Calculated properties

Calculations on the reaction O-[C6H15Si]* + HfCp(NMe2)3 → O-Hf(C5H5)(NMe2)2* + [C6H15Si]NMe2 (HfCp(NMe2)3 = (cyclopentadienyl)tris(dimethylamido)hafnium) at a full inhibitor layer of butyl(dimethylamino)dimethylsilane (bound by SiMe2(nBu)(NMe2) + H* → SiC6H15* + C2H7N; 2.1 per nm²) on a-SiO₂ with an OH site density of 4.1 sites/nm² (A = 1.45 nm², P = 10 Pa) with transition-state theory on optB88-vdW//r2SCAN+rVV10 (remark: not checked against measurements; a higher saddle may lie on the way; a spectator ligand has slipped on or left its metal; from a constrained structure, not a true saddle; one patch of a glass that a learned potential made; the separated products may be too high; the slab has a lower form; with estimated vibrations) yield a common logarithm of the net per-site reaction rate in s⁻¹ at 150 °C, competition from other reactions ignored of -30.6, a common logarithm of the net per-site reaction rate in s⁻¹ at 250 °C, competition from other reactions ignored of -25.6 and a common logarithm of the net per-site reaction rate in s⁻¹ at 350 °C, competition from other reactions ignored of -22.2.